DFT results

When a Zr atom (bonded to 6 O at 2.02 to 2.33 Å; 2.3 Å from the defect's centre; 1.5 Å into the orthorhombic Hf0.5Zr0.5O2 from the interface) at an O vacancy (charge 0; 0.4 Å into the orthorhombic Hf0.5Zr0.5O2 from the interface) in a stack of o-phase Hf0.5Zr0.5O2(100) on an amorphous SiO2 layer is calculated with PBEsol ΔSCF on HSE06 geometries (remark: atoms' shifts narrowly missed their lab check; one small model of the interface; the alloy is an ordered stand-in), the Zr 3d CLS referenced to the mean line inside the orthorhombic Hf0.5Zr0.5O2 without the defect is 0.08 eV, the initial-state ΔE_B of Zr 3d relative to the mean line in orthorhombic Hf0.5Zr0.5O2 without the defect is 0.20 eV and the Zr 3d final-state shift relative to the mean line of the defect-free orthorhombic Hf0.5Zr0.5O2 interior is -0.12 eV. We ran PBEsol ΔSCF on HSE06 geometries on a Zr atom (bonded to 7 O at 2.12 to 2.36 Å; 1.9 Å from the defect's centre; 2.6 Å into the amorphous ZrO2 from the interface) at an O vacancy (charge 0; 4.2 Å into the amorphous ZrO2 from the interface) in a stack of a-ZrO2 on a-Al2O3 (remark: atoms' shifts narrowly missed their lab check; one small model of the interface; includes a wider rearrangement of the stack) and found that its Zr 3d chemical shift from the average binding energy in the bulk-like region of the amorphous ZrO2 in the absence of the defect is -0.91 eV, its initial-state (IS) core-level shift ΔE_IS of Zr 3d, with the mean binding energy inside the defect-free amorphous ZrO2 taken as zero is -0.24 eV and its Zr 3d binding energy shift arising from final-state effects, relative to the average line inside the amorphous ZrO2 in the absence of the defect is -0.67 eV.